DFT results

1. zinc-blende GaAs, O_As-Sn_Ga pair, charge +1, spin 1/2, about C3v symmetry, nucleus: As with 3 Ga at 2.46 to 2.47 Å and 1 Sn at 2.61 Å, 2.61 Å from the atom with the most spin, mean of 3 alike: PBEsol on HSE06 geometries (remark: this charge is never the stable one) quadrupole coupling eQVzz/h of ⁷⁵As 58.7 MHz, net spin on the atom (in its Voronoi cell) 0.075 electrons